Computed values

With DFT (r2SCAN), we obtain for lithium replacing copper in Ba₂CuZnO₄ (P4/mmm) (on 1 of 4 sublattice sites) a density of states within about 0.4 eV of the Fermi level of 0.067 states/eV per atom.
With hybrid DFT (HSE06), we obtain for the (100) surface of HfCo₂Al₅ (I4/mmm) (film thickness 3.9 Å) a work function of 4.27 eV.
With DFT-PBEsol, we obtain for Ba6Au2Al (Fmmm) a lowest optical phonon at the zone centre (negative if imaginary) of 35.42 cm⁻¹.
With DFT (r2SCAN), we obtain for a neutral vacant lanthanum site in LaVNiP₂ (I-4m2) (25-atom supercell, elemental reference states) (remark: doubtful: it includes the strain energy of another functional's geometry) a defect formation energy of 3.36 eV.
Calculations on a neutral vacant platinum site (next to 10 Ag and 2 Pt) in Pt₂Ag₃ (P2/m) (supercell of 40 atoms) with hybrid DFT (HSE06) yield a density of states within about 0.4 eV of the Fermi level of 0.343 states/eV per atom.
Calculations on nickel replacing arsenic (site 1 of 3) in Mo₄As₃P (Pm) (on 1 of 12 sublattice sites) with hybrid DFT (HSE06) yield a substitution energy of 1.89 eV.
Calculations on MoCoNi₂Si₅ (I-4m2) with DFT-PBEsol yield a bulk modulus of 188 GPa.
Calculations on a neutral Pd vacancy in PbPdF4 (I4/mcm) (24-atom cell, from the pure elements) with r2SCAN+rVV10 yield a defect formation energy of 1.50 eV.